First-principles data

monoclinic Na2ScSbTe4 (space group P2/m)
functional: revTPSS
remark: doubtful: it includes the strain energy of another functional's geometry
ΔHf: -0.9 eV per atom

trigonal ordered GaAs0.75Sb0.25 (space group P3m1)
functional: PET-OMat-S (machine-learned potential)
ΔHf: -0.3 eV per atom